Computed values

CdI2, sheet by DFT-LDA -> CBM depth below vacuum 4.03 eV
GeSe, sheet, +1.5% uniaxial strain along a shortest lattice vector by DFT-LDA -> CBM depth below vacuum 3.64 eV
ZrHf$_3$Se$_8$, two-dimensional structure, biaxial in-plane strain ε = +2.25% by RPBE+SOC -> CBM depth below vacuum 4.87 eV
MoS$_2$, two-dimensional structure, biaxial in-plane strain ε = +2% by HSE06 hybrid DFT -> CBM depth below vacuum 4.38 eV
TiZr$_3$S$_8$, two-dimensional structure, same cell size and shape as HfZr$_3$S$_8$ by DFT (PBE) -> CBM depth below vacuum 5.55 eV
CdCl$_2$, two-dimensional structure by vdW-DF2 -> CBM depth below vacuum 4.86 eV
MoSSe, two-dimensional structure by DFT-LDA (remark: doubtful) -> CBM depth below vacuum 3.96 eV
InBiSe$_2$Te, two-dimensional structure by DFT (PBEsol) (remark: doubtful) -> CBM depth below vacuum 4.87 eV
HfSe$_2$, two-dimensional structure by HSE06 hybrid DFT -> CBM depth below vacuum 4.77 eV
Pt$_4$Se$_3$S$_3$Te$_2$, two-dimensional structure by HSEsol (remark: doubtful) -> CBM depth below vacuum 4.75 eV
GeBiSbTe4, nanosheet, +1% in-plane uniaxial strain perpendicular to the shortest lattice vector by DFT-LDA -> CBM depth below vacuum 4.44 eV
GaInS$_2$, two-dimensional structure by PBE0@PBE -> CBM depth below vacuum 3.81 eV